Calculations on neutral Y on the Fe site (site 1 of 2) in YFe6Ga6 [Immm, #71] (26-atom supercell, referenced to the pure elements) with hybrid DFT (HSE06) (remark: doubtful: it includes the strain energy of another functional's geometry) yield a formation energy of 3.4 eV.
Calculations on neutral Hf on the vanadium site (site 2 of 3) in HfNb2V3N6 [P3m1, #156] (cell size N_atoms = 48) with hybrid DFT (HSE06) (remark: doubtful: the average over energy may be far from the value at the Fermi level itself, and can even change the other way) yield a density of states within about 0.4 eV of the Fermi level of 0.229 states/eV per atom.
With rev-vdW-DF2, we obtain for W substituting for Ta (site 2 of 2) in Ta3Mo8 [C2/m] (1 in 9) a density of states within about 0.4 eV of the Fermi level of 0.502 states/eV per atom.
Calculations on Co2AgAl3 [P4/mmm, #123] with DFT (r2SCAN) yield an elastic constant C33 of 153.8 GPa, an elastic constant C44 of 85.52 GPa, a Poisson's ratio (Hill average) of 0.293, a longitudinal speed of sound in a polycrystal of 6.087 km/s, a transverse speed of sound in a polycrystal of 3.296 km/s and an elastic Debye temperature of 466.6 K.
With hybrid DFT (HSE06), we obtain for a (110)-oriented surface of K3BAs2 [C2/c, #15] (6.3 Å thick) an ionization energy of 3.3 eV.
Calculations on the (11-20) surface of CaPuO4 [R-3m] (5.8 Å film) with hybrid DFT (HSE06) (remark: doubtful) yield an electron affinity of 5.4 eV.
Calculations on a neutral vanadium vacancy (next to 8 Ru) in V5Ru6Si [Cmmm, #65] (cell size N_atoms = 36) with DFT (r2SCAN) yield a density of states within about 0.4 eV of the Fermi level of 0.912 states/eV per atom.
With r²SCAN+SOC, we obtain for a Bi substitutional on Cu in Sr2CuO3 [Immm, #71] (1 of 5 replaced) (remark: doubtful: it includes the strain energy of another functional's geometry) a substitution energy of 1.7 eV.